Calculated properties

We ran PBEsol+D3(BJ) on orthorhombic Li5NCl2 (space group No. 71) (remark: doubtful) and found that its hole mass (harmonic mean over directions) is 3.123 m_e.
We ran optPBE-vdW on trigonal LuY3La2O9 (space group No. 156) and found that its hole mass (harmonic mean over directions) is 8.152 m_e.
We ran rVV10 on triclinic C6H14Cl2N2O2Zn (space group No. 2) (external pressure of 6 GPa) (remark: doubtful) and found that its hole mass (harmonic mean over directions) is 4.071 m_e.
We ran AM05 on orthorhombic GaLiS2 (space group No. 38) (remark: doubtful: the gap is so narrow that the bands may be inverted) and found that its hole mass (harmonic mean over directions) is 1.529 m_e.
When monoclinic B6As5Sb (space group No. 6) (biaxial ε_∥ = -1%, (100) plane) is calculated with DFT (r2SCAN), the hole mass (harmonic mean over directions) is 0.227 m_e, the energy relative to the unstrained cell is 3.201 meV/atom and the mean in-plane stress, positive in tension is -3.544 GPa.
We ran DFT-PBEsol on cubic VCsBr6 (space group No. 216) (remark: doubtful: the gap is so narrow that the bands may be inverted) and found that its hole mass (harmonic mean over directions) is 1.209 m_e.
We ran MS2 on Sn3As4 (space group P-43m) and found that its hole mass (harmonic mean over directions) is 0.374 m_e.
When rhombohedral COS (space group No. 160) (biaxial ε_∥ = -1%, (10-10) plane) is calculated with rVV10 (remark: doubtful), the hole mass (harmonic mean over directions) is 3.433 m_e.